Simulation summary

AMSET without the carriers' screening of phonons (r2SCAN's bands fitted to HSE06's, with spin-orbit coupling) predicts that defect chalcopyrite CdIn2Te4 has a relative contribution of polar optical phonons to electron scattering in the pure crystal at 900 K of 92 %, an n-type power factor anisotropy at 900 K (AMSET, best-axis peak over worst-axis value at the same doping) of 3.1, a maximum n-type power factor along the best axis at 900 K (AMSET) of 24.0 μW/(cm K²), a σ (AMSET, n_e = 10¹⁹ cm⁻³, T = 900 K) of 67 S/cm and an AMSET carrier mobility at an n-type doping level of 10¹⁹ cm⁻³ and T = 900 K of 42 cm2/V·s.
r2SCAN+rVV10 gives Si2(CN2)N2(100) (No. 41) a surface energy of 1.50 J m-2.
r2SCAN predicts that V3Rh5 (Amm2) has a magnetic moment per atom of 0.00 μ_B/atom.
r2SCAN+DMFT at 600 K with a fixed double counting predicts that CrCo6Ga5 (No. 65) has a change in resistivity ρ on lowering the assumed scattering rate from Γ to Γ/10 of 21 %, a DMFT power factor in the paramagnetic state at 600 K of 4.0 μW/(cm K²) and a κ_e(600 K) from paramagnetic DMFT of 11.3 W m-1 K-1.
r2SCAN+U gives CuGa2O4 (I41/amd) (remark: without LO-TO splitting) a highest optical phonon frequency at Γ of 700 cm^-1.
r2SCAN predicts that the (10-11) facet of Ga3O3(AsO4) (No. 160) (remark: may be polar) has a surface energy of 1.39 J m-2.
Boltzmann equation in r2SCAN+U, with O's mass set to 27 gives 3R-CuCrO2 (temperature: 300, mass of: O, mass: 27.0) (remark: without scattering by spins) a κ_ph along b (300 K, Peierls–Boltzmann equation, r²SCAN+U, mass substitution on one element) of 54.66 W m-1 K-1 and a c-axis lattice thermal conductivity at 300 K from the Boltzmann transport equation in r2SCAN+U with the atomic mass of one element modified of 56.17 W m-1 K-1.
r2SCAN+rVV10 gives TiS (No. 187) a charge-current spin polarization P_j (majority spin positive) of 0.00 %, a √⟨v_F²⟩ of 2.62 10⁵ m/s, a lowest plasma frequency ω_p along any direction of 1.27 eV, a bulk resistivity times mean free path, ρ_0λ of 86.5 10⁻¹⁶ Ω m², a resistivity–mean free path product along the most favorable axis of 78.6 10⁻¹⁶ Ω m² and a highest ρλ among the transport axes of 91.0 10⁻¹⁶ Ω m².
r2SCAN predicts that BaNb5O8 (No. 83) has a London magnetic penetration depth of the defect-free crystal (r2SCAN plus any SOC correction) of 100 nm, a clean-limit coherence length (r2SCAN, with any SOC correction) of 1483 nm, an electron–phonon coupling constant times mean square phonon energy (r2SCAN, including any spin–orbit correction) of 385 meV² and a logarithmically averaged phonon energy ħω_log of 23.7 meV.
r2SCAN predicts that kesterite Ag2ZnSiS4 has an average volume per atom of 20.8 Å3/atom.
r2SCAN gives the (20-21) surface of LiCo6Ge6 (P6/mmm) a surface energy of 1.61 J m-2.
Boltzmann equation in r2SCAN gives H-LaBO3 a r2SCAN BTE coherent share of κ_lat at 300 K of 14.67 %, a κ_L,max/κ_L,min at 300 K (r2SCAN, BTE) of 1.80, a smallest principal value of the lattice thermal conductivity tensor at 300 K from the Boltzmann transport equation with r²SCAN of 1.75 W m-1 K-1, an average phonon linewidth-to-frequency ratio at 300 K from the Boltzmann transport equation with r2SCAN of 5.68 % and a lattice thermal conductivity (κ_xx + κ_yy + κ_zz)/3 at 300 K in r2SCAN of 2.48 W m-1 K-1.
Boltzmann equation in r2SCAN gives zincblende GaAs (temperature: 600) a lattice thermal conductivity (κ_xx + κ_yy + κ_zz)/3 at 600 K (r2SCAN, BTE) of 19.43 W m-1 K-1, a smallest principal value of the lattice thermal conductivity tensor at 600 K from the Boltzmann transport equation with r²SCAN of 19.43 W m-1 K-1, a κ_L,max/κ_L,min at 600 K (r2SCAN, BTE) of 1.00 and an average phonon linewidth-to-frequency ratio at 600 K from the Boltzmann transport equation with r2SCAN of 1.15 %.
r2SCAN+U predicts that Na2Ni7O14 (P-1) has a bulk modulus K of 68 GPa.
HSE06 gives Ca3Bi2O (No. 63) a magnetic moment per atom of 0.00 μ_B/atom.
PBEsol predicts that beta-Ge3N4 (No. 176) has an average volume per atom of 12.4 Å3/atom.
r2SCAN gives Sr2Ca2P2O (No. 139) a shear modulus of elasticity of 46 GPa and an elastic modulus (E) of 110 GPa.
a thermal average over PBEsol's bands (fitted to HSE06's, with spin-orbit coupling) gives WSe2 (No. 160) a m*_cond (electrons, HSE06 bands) of 0.410 m0.
r2SCAN gives Sc6Se5 (No. 164) (remark: the magnetic order is undecided) a magnetic moment per atom of 0.00 μ_B/atom.
r2SCAN gives Ca6Mg2N (No. 225) a shear modulus of elasticity of 15 GPa and an elastic modulus (E) of 38 GPa.
r2SCAN+rVV10 gives AgZnInTe3 (No. 122) a magnetic moment per atom of 0.00 μ_B/atom.
r2SCAN gives SrTiSi2O7 (No. 63) a mass density of 3.68 g cm⁻³, a formation energy with respect to competing phases of 13 meV per atom and an E_coh per atom of 6.46 eV per atom.
r2SCAN predicts that LuMgAg(0001) (No. 189) has a surface energy of 1.12 J m-2.
r2SCAN+rVV10 gives the (010) surface of coesite (SiO2) (C2/c) a surface energy of 1.67 J m-2. Experiment gives SiO2 (phase not stated) a mean surface energy of 0.307 J/m² (silica).
HSE06 gives Al3CrO6 (No. 146) a calculated electronic band gap of 5.63 eV.
Boltzmann equation in r2SCAN+rVV10, with P's mass set to 118.7 gives chalcopyrite BeSnP2 (temperature: 300, mass of: P, mass: 118.7) an average lattice thermal conductivity at 300 K (BTE, r2SCAN) with the atomic mass of one element changed of 29.93 W m-1 K-1, a phonon thermal conductivity κ_ph in the highest-κ direction at 300 K, from the Boltzmann equation with r2SCAN and a modified mass for one element of 30.47 W m-1 K-1, a r2SCAN BTE phonon thermal conductivity κ_ph in the direction of poorest heat conduction at 300 K, with one element assigned a different mass of 28.85 W m-1 K-1, a ratio of maximum to minimum directional lattice thermal conductivity at 300 K from the Boltzmann transport equation with r2SCAN and an altered atomic mass for one element of 1.06, a direction-averaged κ_L at 300 K without isotope scattering (r2SCAN phonon BTE, modified atomic mass for one element) of 30.91 W m-1 K-1 and a r²SCAN BTE mode-averaged phonon linewidth normalized by frequency at 300 K with mass substitution on one element of 0.30 %.
r2SCAN+rVV10 predicts that LiGaSe2 (I-42d) has a mass density of 4.24 g cm⁻³, a formation energy with respect to competing phases of -75 meV per atom and an E_coh per atom of 3.56 eV per atom. Measurements on LiGaSe2 (Pna21) find a density of 4.24 g/cm³ (single crystal, calculated from X-ray cell).
r2SCAN gives the (101) surface of Y2AlGe2Si (Pnma) a surface energy of 0.90 J m-2.
r2SCAN gives La2Rh(010) (No. 62) a surface energy of 0.82 J m-2.
r2SCAN+rVV10 gives SrCa3Sn4O12 (Pm) a magnetic moment per atom of 0.00 μ_B/atom.
r2SCAN+rVV10 gives CdZn4S5(11-23) (No. 160) a surface energy of 0.76 J m-2.
PBEsol gives Sc4Mg3Zn (P4/mmm) a magnetic moment per atom of 0.00 μ_B/atom.